DFT results

Formula, System, Method, Remark, Nuclear quadrupole coupling constant C_Q of ¹⁷O [MHz]
"InGaZnO4 (amorphous, quench rate = 3 K/ps)", "O atom (bonded to 1 In, 2 Ga and 1 Zn; to 1 In, 1 Ga and 1 Zn without the defect; 3.55 Å from the defect) at an O vacancy (charge 0; the missing O was bonded to 1 In, 1 Ga and 2 Zn; nearest metals Zn at 1.4 Å, Zn at 1.7 Å, In at 2.3 Å, Ga at 2.7 Å and Ga at 3.1 Å)", HSE06 on r2SCAN geometries, such values missed their lab check; a learned potential made the glass; includes a lasting rearrangement of the glass, -2.60